DFT results

| Crystal | Case | Functional | Bader charge of the reacting C atom at the transition state [e] | Bader charge of the reacting Cl atom at the transition state [e] |
|---|---|---|---|---|
| clean Ru(0001) slab | etch step CH3Cl(g) → CH3 (on 3 Ru) + Cl (on 3 Ru) (CH3Cl breaking its C-Cl bond), 1.01 nm^2 surface supercell | r2SCAN+rVV10 | -0.09 | -0.29 |